Computed values

With r2SCAN, we obtain for a random zinc-blende Cd0.75Mg0.25Te alloy an average Bader atomic charge of Cd of 0.62 e, an average Bader atomic charge of Mg of 1.60 e and an average Bader atomic charge of Te of -0.87 e. Calculations on ZrCp(NMe2)3 adsorbed on hydroxylated monoclinic HfO2(-111), with 2.3 terminal OH, 2.3 bridging OH and 2.3 H2O per nm² (coverage 0.76 per nm², intact) with r2SCAN+rVV10 yield an E_def,surf of 0.17 eV, a deformation energy of the adsorbate of 0.12 eV, an adsorbate-surface interaction energy E_int at the adsorbed geometry of -1.32 eV and a ΔE_c,nl on adsorption (nonlocal dispersion term) of -0.69 eV. With rev-vdW-DF2, we obtain for the Si-terminated MoSi₂(101̄1) slab (hexagonal bulk structure) with CH₃NH adsorbed a d_min(N–Si), adsorbate N to surface Si of 1.84 angstrom, a d_min(N–Mo), adsorbate N to surface Mo of 2.31 angstrom, a C–H bond distance in the adsorbate of 1.10 angstrom, a C–N bond distance in the adsorbate of 1.48 angstrom and a N–H bond distance in the adsorbate of 1.03 angstrom. Calculations on near-interface oxygen vacancy in a-Al₂O₃/a-InGaZnO₄ (6.4 Å into the amorphous InGaZnO4 from interface 1, total charge +2, reaction: H in the O vacancy + H on a nearby anion → the vacancy + H2) with HISS + transition-state theory with a kT/h prefactor (remark: one path at one site in one model; may include a change elsewhere in the stack; not checked against measurements) yield a log10 k_f (k_f in s⁻¹, ZPE-corrected) at 125 °C of 6.3, a log10 k_f (k_f in s⁻¹, ZPE-corrected) at 400 °C of 9.2, a log10 of the backward rate constant in s⁻¹, including ZPE correction, at 125 °C of 7.6 and a log10 of the backward rate constant in s⁻¹, including ZPE correction, at 400 °C of 10.0.